Computed values

| Formula | Space group | Case | Theory | Remark | ħω_p of the lowest plasmon (most conductive polarisation or polarisation average) [eV] |
|---|---|---|---|---|---|
| Mn3Ni2Be20Al5 | #5 | wavelength: 633, thickness: 10 | r2SCAN, for the best-conducting or the mean polarisation | above a zero of ε1 at 0.32 eV that is too damped to count | 19.93 |